Simulation summary

Calculations on monoclinic Mo2Zn3O9 (P21/m, #11) with M06-SX yield a calculated largest gap near EF of 5.098 eV and a calculated energy of the lowest unoccupied state relative to the highest occupied state of 5.098 eV.
With DFT-PBEsol, we obtain for the (001) surface plane of tetragonal NbBa2O4 (I4/mmm, #139) (13.2 Å thick) a DOS within ~0.2 eV of EF of 0.442 states/eV per atom.
Calculations on the (001) surface plane of cubic Pd2Mo3N (P4132, #213) (8.5 Å thick) with DFT-PBEsol yield a surface energy per unit area of 3.0 J/m^2.
Calculations on cubic InPtTa (F-43m, #216) with DFT-PBEsol yield a polycrystalline longitudinal elastic wave velocity vl of 4.442 km/s, a shear sound speed (polycrystalline) of 2.272 km/s and a Debye temperature (elastic) of 280.2 K.
Calculations on the (100) surface plane of tetragonal Cd3BeS4 (I-42m, #121) (11.2 Å thick) with PET-OMAD-S (machine-learned potential) yield a surface energy per unit area of 1.1 J/m^2.
Calculations on the (101) surface of Tb2O2Te (I4/mmm) (3.7 Å film) with DFT-HSE06 yield a valence band maximum below the vacuum level of 3.8 eV.
With DFT-HSE06, we obtain for trigonal Ba3As2S8 (P-3m1, #164) a unit cell dimension a of 6.785 Å, a lattice constant c of 8.819 Å, a density of 3.864 g cm⁻³, an average nearest-neighbor distance ⟨dNN⟩ of 2.374 Å and an avg. distance from As to its 4 NNs of 2.147 Å.
With DFT (LDA), we obtain for the (101) surface plane of delta′-dititanium nitride (3.7 Å thick) a WF of 2.8 eV.
With DFT-r2SCAN, we obtain for the (11-20) surface of 3R-CaGe2 (R-3m) (9.9 Å film) an average nearest-neighbor distance ⟨dNN⟩ of 2.657 Å, a separation of the film's two opposite outermost atomic planes of 8.014 Å and a shortest interatomic distance of 2.420 Å.
With BEEF-vdW, we obtain for trigonal Ti3Se5Te (P31m, #157) a DOS within ~0.4 eV of EF of 0.435 states/eV per atom.
Calculations on substitutional Re on the Ga site (Re_Ga) (site 2 of 2) in monoclinic gallium(III) sulfide (substituted fraction x = 1/12) with r2SCAN+D3(BJ)-ATM yield a substitutional energy of 3.3 eV.
With PET-OMat-S (machine-learned potential), we obtain for PbCdSn2Te2Se2 (Pmmm) a ΔEf of -0.4 eV atom⁻¹.
Calculations on the (11-20) surface plane of hexagonal IrZrAs (P-6m2, #187) (10.8 Å thick) with DFT (LDA) yield a WF of 4.0 eV.
Calculations on substitutional Zn on the Al site (Zn_Al) in orthorhombic Al2AuCa (Cmcm, #63) (substituted fraction x = 1/16) with DFT-r2SCAN yield a unit cell dimension a of 4.345 Å, a length of lattice vector b of 10.41 Å, a lattice constant c of 7.096 Å, a ⟨dNN⟩ (dopant site, 12-fold coordination) of 3.051 Å and a relative change in mean atomic volume of -0.109 %.
With DFT-HSE06, we obtain for neutral antisite Ir on the Ta sublattice (Ir_Ta) in tetragonal AuIr2Ta2 (P4/mbm, #127) (vs. pure elements, 30 atoms/cell) (remark: doubtful: it includes the strain energy of another functional's geometry) a defect formation energy of 1.3 eV.
With DFT-r2SCAN, we obtain for neutral interstitial Ir (Ir_i) in trigonal sodium hexafluoroiridate(IV) (Na2IrF6) (P-31m, #162) (27-site supercell) a largest host-atom relaxation distance of 1.868 Å.
Calculations on the (110) surface plane of cubic RuNaRb2F6 (Fm-3m, #225) (9.0 Å thick) with PBEsol+DMFT (remark: doubtful: the result may have an error that comes from the set-up or the analysis) yield a calculated energy gap of 0.0 eV.
Calculations on a neutral S vacancy (next to 6 Sr) in BaSr3S4 (P4/mmm) (32-atom cell) with DFT-HSE06 yield a calculated largest gap near EF of 2.472 eV, a calculated energy of the lowest unoccupied state relative to the highest occupied state of 0.533 eV, a total spin moment per cell of 0.000 μB and a maximum local spin moment of 0.000 μB.
Calculations on a slab cut parallel to the (100) plane of Pd8SbTe2 (with a thickness of about 7 Å, orientation given in the ordered crystal's own axes) with DFT-HSE06 yield a calculated energy gap of 0.0 eV.
With DFT-PBEsol, we obtain for P substituting for B in Fe7B3 (P63mc) (1 in 12) a substitutional energy of -0.1 eV.
Calculations on a neutral missing Ge atom (V_Ge) (5-fold site) in tetragonal Zn4SrGe3 (P4/mmm, #123) (vs. pure elements, 32 atoms/cell) with DFT-r2SCAN yield a defect formation energy of 1.1 eV.
Calculations on neutral interstitial Cu (Cu_i) in tetragonal Zn4CuCa2Ge3 (P-4m2, #115) (vs. pure elements, 30 atoms/cell) with DFT (LDA) (remark: doubtful: it includes the strain energy of another functional's geometry) yield a defect formation energy of 0.7 eV.
Calculations on a neutral missing Se atom (V_Se) (site 3 of 3) in monoclinic CuLa6Se5 (C2/m, #12) (vs. pure elements, 36 atoms/cell) with SevenNet-l3i5 (machine-learned potential) yield a defect formation energy of 4.5 eV.
Calculations on substitutional Hg on the Cu site (Hg_Cu) in stannite CdCu2SiTe4 (I-42m, #121) (substituted fraction x = 1/8) with DFT-r2SCAN yield a unit cell dimension a of 6.218 Å, a lattice constant c of 11.95 Å, a ⟨dNN⟩ (dopant site, 4-fold coordination) of 2.826 Å and a relative change in mean atomic volume of 3.082 %.
With DFT-PBEsol, we obtain for the (10-10) surface of LuIrSn (P-62m) (19.3 Å film) (remark: doubtful) a DOS within ~0.2 eV of EF of 0.627 states/eV per atom.
Calculations on the (100) surface plane of monoclinic Pb3SSeTe (C2/m, #12) (13.0 Å thick) with DFT-PBEsol yield an electron affinity χ of 3.9 eV.
With HISS, we obtain for the (100) surface plane of orthorhombic GaZn2NO2 (Cmc21, #36) (14.4 Å thick) an electron affinity χ of 3.2 eV.
Calculations on the (100) surface of AgCd2AlS4 (I-42m) (5.7 Å film) with DFT-PBEsol yield an electron affinity χ of 4.6 eV.
With TASK, we obtain for the (100) surface of CaTi2Ir2 (I4/mmm) (6.3 Å film) a calculated energy gap of 0.0 eV.
With HSE12, we obtain for substitutional Ba on the La site (Ba_La) in tetragonal La2MgSi2 (P4/mbm, #127) (substituted fraction x = 1/12) a DOS within ~0.4 eV of EF of 0.273 states/eV per atom.
Calculations on Sb substituting for Te (next to 5 Pb and 1 Sn) in Pb3Sn2HgTe6 (Pm) (1 in 12) with OFR2 (remark: doubtful: the cells may differ in a second way, such as a distortion that only some of them made, so their differences needn't come from the stated change) yield a DOS within ~0.4 eV of EF of 0.335 states/eV per atom.
Calculations on rhombohedral Fe8TiSc3 (R3m, #160) with DFT-r2SCAN (remark: doubtful) yield a unit cell dimension a of 4.947 Å and a lattice constant c of 24.24 Å.